{"formula": "β-antimony(III,V) oxide", "case": "-0.8% axial strain in the [001] direction", "xc": "PBEsol", "d_max from Sb to its first coordination shell [angstrom]": 2.204, "mean ε_trans [%]": 0.125}
{"formula": "B6AlSb7", "sg": "#8", "case": "+2.4% axial strain in the [100] direction", "xc": "PBE", "d_max from Sb to its first coordination shell [angstrom]": 2.621, "mean ε_trans [%]": -0.526}
{"formula": "KSbSe2", "sg": "#13", "case": "+1.5% axial strain in the [001] direction", "xc": "PBE", "d_max from Sb to its first coordination shell [angstrom]": 2.955, "mean ε_trans [%]": -0.406}
{"formula": "BiSb3SeTe5", "sg": "#8", "case": "under biaxial strain of -2.4% in the (100) plane", "xc": "PBE+D3(BJ)", "d_max from Sb to its first coordination shell [angstrom]": 3.193, "(100) out-of-plane strain [%]": 2.662}
{"formula": "SnZn3Pt3Sb", "sg": "#25", "xc": "PBE", "d_max from Sb to its first coordination shell [angstrom]": 3.074}
{"formula": "BiSb3Te6", "sg": "#8", "case": "under biaxial strain of +2% in the (100) plane", "xc": "PBE+D3(BJ)", "d_max from Sb to its first coordination shell [angstrom]": 3.305, "(100) out-of-plane strain [%]": -2.127}
{"formula": "Hg3Sb", "sg": "#47", "xc": "PBEsol", "d_max from Sb to its first coordination shell [angstrom]": 3.264}
{"formula": "BiIn2Ni6Sb", "sg": "#25", "case": "under biaxial strain of -0.5% in the (100) plane", "xc": "r2SCAN", "d_max from Sb to its first coordination shell [angstrom]": 2.732, "(100) out-of-plane strain [%]": 0.461}
{"formula": "Al3As2Sb", "sg": "Imm2", "xc": "PBEsol", "d_max from Sb to its first coordination shell [angstrom]": 2.657}
{"formula": "Sb2S", "sg": "Cmce", "xc": "PBEsol", "d_max from Sb to its first coordination shell [angstrom]": 3.245}
{"formula": "silver antimony disulfide (AgSbS2)", "sg": "#47", "case": "under biaxial strain of +2.4% in the (001) plane", "xc": "PBEsol", "d_max from Sb to its first coordination shell [angstrom]": 2.701, "(001) out-of-plane strain [%]": -1.758}
{"formula": "Sb4S3Se3", "sg": "Pm", "case": "+2.4% biaxial strain in the (001) plane", "xc": "PBE+D3(BJ)", "d_max from Sb to its first coordination shell [angstrom]": 3.345, "(001) out-of-plane strain [%]": -2.010}
{"formula": "Sb2V2P3Cl3", "sg": "Pmm2", "case": "at 2 GPa", "xc": "PBEsol", "d_max from Sb to its first coordination shell [angstrom]": 2.684, "(V − V_0)/V_0 [%]": -4.731}
{"formula": "In7Au4Sb", "sg": "#38", "case": "pressure: 3 GPa", "xc": "PBEsol", "d_max from Sb to its first coordination shell [angstrom]": 2.820, "(V − V_0)/V_0 [%]": -3.602}
{"formula": "trisodium antimonide (Na3Sb)", "sg": "#25", "case": "pressure: 1 GPa", "xc": "r2SCAN", "d_max from Sb to its first coordination shell [angstrom]": 3.444, "(V − V_0)/V_0 [%]": -4.736}
{"formula": "Ag3Sb", "sg": "Pmm2", "case": "+0.5% biaxial strain in the (001) plane", "xc": "r2SCAN", "d_max from Sb to its first coordination shell [angstrom]": 3.252, "(001) out-of-plane strain [%]": -0.667}